DFT results

Task: estimate the rev-vdW-DF2 result for P_Se (site 5 of 5) in Pt3SSe5 [#8] (1 in every 15 substituted).
Answer: density of states within about 0.4 eV of the Fermi level 0.261 states/eV per atom

Task: estimate the GGA-PBEsol result for Ni8PtFe3 [#47].
Answer: density of states within about 0.4 eV of the Fermi level 0.890 states/eV per atom, spin polarisation near the Fermi level -54.95 % and largest spin moment on one atom 2.873 μB

Task: estimate the WC result for NaCl-type yttrium antimonide.
Answer: density of states within about 0.4 eV of the Fermi level 0.167 states/eV per atom

Q: What does GGA-PBE give for Se_P in Ta2AsP [#44] (1 in every 9 substituted) (remark: doubtful: the average over energy may be far from the value at the Fermi level itself, and can even change the other way)?
A: The density of states within about 0.4 eV of the Fermi level is 0.215 states/eV per atom.